First-principles data

When an O atom (of a hydroxyl; neighbours Ga at 1.89 Å (which has 4 O), In at 2.17 Å (5 O); H at 0.977 Å; 0.98 Å from the defect) at interstitial H (charge +1; as a hydroxyl; nearest metals Ga at 2.5 Å, Ga at 2.7 Å, In at 2.8 Å, Ga at 3.3 Å and Ga at 3.9 Å) in low-density amorphous InGaZnO$_{4}$ (4.75 g/cm³) is calculated with r²SCAN ΔSCF (remark: a learned potential made the glass; includes a lasting rearrangement of the glass; without the cell's charged background, about 0.2 eV higher per unit of positive charge), the oxygen 1s core-level binding energy minus its mean value in the film without defects is 1.42 eV.